Computed values

Within r2SCAN meta-GGA, PtZn4 in #198 is found to have a calculated band gap of 0.00 eV.